DFT results

Formula  Symmetry  System  Theory  Mean width of the phonons, as a share of their frequency, in r2SCAN at 300 K [%]  Share of the lattice thermal conductivity that is tunnelling between modes in r2SCAN at 300 K [%]
Rb6Cd8O11  No. 14  temperature: 300  Boltzmann equation in r2SCAN  5.6  46